Calculated properties

According to r²SCAN+U+rVV10, FrVI3 [P63/mmc] has a nearest neighbours (V–I) of 2.86 Å and a nearest neighbours (Fr–I) of 4.08 Å.
According to r2SCAN, SrZnPoO5 [C2/c] has a nearest neighbours (Zn–O) of 1.93 Å, a nearest neighbours (Po–O) of 2.03 Å and a nearest neighbours (Sr–O) of 2.49 Å.
At the r²SCAN+U level, Na4Y3VO8 [C2/m] shows a nearest neighbours (V–O) of 2.09 Å, a nearest neighbours (Y–O) of 2.24 Å and a nearest neighbours (Na–O) of 2.44 Å.
According to r²SCAN+U, delafossite CuCoO2 [R-3m] has a nearest neighbours (Cu–O) of 1.84 Å and a nearest neighbours (Co–O) of 1.91 Å.